First-principles data

| Formula | Symmetry | Case | Functional | Result |
|---|---|---|---|---|
| ZnLaSn | P4/nmm | - | r2SCAN-L | density of states within about 0.2 eV of the Fermi level 0.566 states/eV per atom |
| RhIrBaB2 | I-4m2 | - | DFT-PBEsol | density of states within about 0.2 eV of the Fermi level 0.242 states/eV per atom; shear modulus (Hill average) 60.70 GPa; Young's modulus (Hill average) 152.2 GPa; elastic constant C11 262.0 GPa; elastic constant C12 100.1 GPa; elastic constant C13 37.77 GPa |
| SnHf2Sb3 | P-4m2 | biaxial ε∥ = +2.25%, (100) plane | DFT-HSE06 | density of states within about 0.2 eV of the Fermi level 0.318 states/eV per atom; energy relative to the unstrained cell 11.63 meV/atom; mean in-plane stress, positive in tension 3.340 GPa |
| Ga2Zr | P6/mmm | - | DFT-r2SCAN | density of states within about 0.2 eV of the Fermi level 0.167 states/eV per atom |